Calculated properties

LaYGa2Al2 in No. 164; rev-vdW-DF2; N(E) within ~0.2 eV of E_F: 0.652 states/eV per atom
Ti3Ga in No. 63, on the lattice of Ti3Si; hybrid DFT (HSE06) (remark: doubtful: the average over energy may be far from the value at the Fermi level itself, and can even change the other way); N(E) within ~0.2 eV of E_F: 0.358 states/eV per atom
FrIrF6 in No. 148; rev-vdW-DF2; N(E) within ~0.2 eV of E_F: 0.950 states/eV per atom; spin polarisation near the Fermi level: -100 %; maximum site-projected spin moment: 1.237 μ_B
Mn2FeSi in No. 216; DFT (r2SCAN) (remark: not the ground state; doubtful: the run may have ended in a false, metastable or unconverged electronic or spin state); N(E) within ~0.2 eV of E_F: 0.466 states/eV per atom; mean Fermi speed: 4.119 10⁵ m/s; spin polarisation near the Fermi level: 32.20 %; maximum site-projected spin moment: 3.321 μ_B
MgHfGa6 in No. 123; r2SCAN+D3(BJ); N(E) within ~0.2 eV of E_F: 0.322 states/eV per atom
YTiO in P4/nmm; OFR2; N(E) within ~0.2 eV of E_F: 0.912 states/eV per atom
NbMoSi4 in C2/m, at 4.5 GPa; hybrid DFT (HSE06); N(E) within ~0.2 eV of E_F: 0.222 states/eV per atom
CuPdAg4 in No. 12; DFT (r2SCAN); N(E) within ~0.2 eV of E_F: 0.285 states/eV per atom
Ti3S3Se2Te in No. 146, at 0.5 GPa; r2SCAN+D3(BJ); N(E) within ~0.2 eV of E_F: 0.257 states/eV per atom
AlBAsSb in No. 25, +1.5% uniaxial strain along [001]; BEEF-vdW; N(E) within ~0.2 eV of E_F: 0.066 states/eV per atom; strain energy: 1.713 meV per atom; uniaxial tensile stress (negative in compression): 1.727 GPa
Ca2FeCo3Si2P2 in No. 5, +1.2% biaxial strain in the (001) plane; DFT (r2SCAN); N(E) within ~0.2 eV of E_F: 0.424 states/eV per atom; strain energy: 3.239 meV per atom; mean in-plane stress σ_∥ (positive = tensile): 2.946 GPa
ZnSb2 in I4122; DFT (r2SCAN); N(E) within ~0.2 eV of E_F: 0.065 states/eV per atom